DFT results

NbPtSi [Pnma], (001) surface, 3.7 Å film | DFT-LDA (remark: doubtful: it includes the strain energy of another functional's geometry) | E_surf: 2.51 J m⁻²
Sc₂Au₄ZnGa intermetallic [R3̄m], (101̄0) facet, 5.3-Å-thick slab | r2SCAN meta-GGA | E_surf: 0.94 J m⁻²
Sr₂Ag₂In intermetallic [C2/c], (1 0 0) facet, 10.2-Å-thick slab | r2SCAN meta-GGA | E_surf: 0.59 J m⁻²
β-Nb₂C(101̄0) [P3̄1m], 10.9-Å-thick slab | r2SCAN meta-GGA | E_surf: 3.09 J m⁻²